DFT results

Crystal & Space group & System & Method & Remark & Activation energy of diffusion at a fixed vacancy concentration [eV] \\
\hline
AlOs & Pm-3m & vacancy-assisted In migration, substitutional on the Os site, paired with V_Os & PBEsol on r2SCAN geometries & the same calculation in r2SCAN missed its lab check; an upper bound & 2.91 \\
W2C (tungsten semicarbide) & P-31m & vacancy-assisted Pt migration, substitutional on the W site, paired with V_W & r2SCAN meta-GGA & this method missed its lab check & 2.58 \\